DFT results

GaSc₃Sb₄Se₄Te₈ (Pm, no. 6) | HSE06+D3(BJ) (remark: doubtful: it includes the strain energy of another functional's geometry) | ΔHf -0.68 eV per atom
Mg4S2SeTe (P3m1), -2% biaxial strain in the (0001) plane | DFT (PBEsol) | energy difference ΔE with respect to the unstrained lattice 4.843 meV atom⁻¹ | average in-plane normal stress (+ tensile, − compressive) -1.531 GPa
Hf3TiS4Se4 (P-3m1), +1.5% biaxial strain in the (0001) plane, other dimensions held | rev-vdW-DF2 | DOS near EF (about ±0.4 eV) 0.184 states/eV per atom | energy difference ΔE with respect to the unstrained lattice 4.271 meV atom⁻¹ | average in-plane normal stress (+ tensile, − compressive) 2.123 GPa
SrAg2Al2 (P4/nmm) | DFT (PBEsol) (remark: doubtful) | DOS near EF (about ±0.2 eV) 0.511 states/eV per atom
FeGa₃La₄O₁₂ (P1̄, no. 2) | DFT-LDA (remark: doubtful: it includes the strain energy of another functional's geometry) | ΔHf -2.90 eV per atom
HfBi₂BaO₆ (R3, no. 146), +1.5% shear, axes [0001] and [11̄00] | PET-MAD-S 1.6 (machine-learned potential) | energy difference ΔE with respect to the unstrained lattice 0.175 meV atom⁻¹ | τ_shear 0.254 GPa
AsSb (C2/m, no. 12) | HSE06 hybrid DFT | DOS near EF (about ±0.2 eV) 0.042 states/eV per atom
Mg3Lu4Ga (P4/mmm) | DFT-LDA | R(589 nm) 57.37 % | refractive index at 589 nm 2.360 | Im(ñ) at 589 nm 3.295 | refractive index at 193 nm 0.948 | Im(ñ) at 193 nm 2.131
NaLi₂Ba₃SbBi₂ (Imm2, no. 44) | DFT (PBEsol) | volume 33.1 Å^3/atom
L12 Sn₃U | DFT (PBEsol) (remark: not the ground state) | bulk elastic modulus 82 GPa
MnZnHf (I4mm, no. 107) | r2SCAN meta-GGA (remark: doubtful: it relaxed to a cell whose proportions differ from the given one's by over 8%) | longitudinal wave velocity of the polycrystalline aggregate 4.446 km s⁻¹ | transverse elastic wave velocity in the polycrystal 2.588 km s⁻¹ | θD from elastic constants 334.2 K
Pb₃CdS₃Se (R3m, no. 160) | SCAN0 | calculated bandgap 1.81 eV